crystal	space group	system	theory	remark	result
CuGdLaO4	I4mm	-	PBEsol	-	N(E) within ~0.4 eV of EF 0.164 states/eV per atom; degree of spin polarisation around EF 21.93 %; maximum local spin moment 6.772 μ_B
CuBa2Tl2O6	I4/mmm	(100) biaxial strain, ε = -1.5%	PBEsol	doubtful	N(E) within ~0.4 eV of EF 0.123 states/eV per atom
NbTaN2	P-6	(0001) in-plane biaxial strain of -1.5%, no out-of-plane cell relaxation	PBE	doubtful	N(E) within ~0.4 eV of EF 0.134 states/eV per atom
NbW3Se8	Pmm2	-3% uniaxial strain along [100]	r²SCAN+D3(BJ)	-	N(E) within ~0.4 eV of EF 0.252 states/eV per atom; strain energy Es 11.72 meV/atom; uniaxial tensile stress (negative in compression) -6.151 GPa